Pb2MoO5 in C2/m was studied in r2SCAN, where its hole effective mass in the heaviest direction equals 41.32 m_0, its vertical energy spacing from the valence band edge to the next band below equals 0.36 eV, its smallest splitting between the lowest and next conduction bands near the conduction band minimum equals 0.17 eV and its closest approach in energy of the top valence band to the next lower band around the VBM equals 0.21 eV.